{"formula": "initially bare Ta(110), after adsorbing 19.6 O per nm²", "case": "0.92 nm² cell", "xc": "r2SCAN+rVV10", "remark": "a rebuilt layer, which a real surface needn't reach; from a provisional projection", "mean ICOHP in the starting surface of the tantalum–tantalum back bonds that remain intact, surface Ta subsequently bonded to 1 added O [eV]": -2.11, "final-state average ICOHP of the unbroken back bonds to Ta of surface Ta atoms having 1 added O neighbours [eV]": -1.90}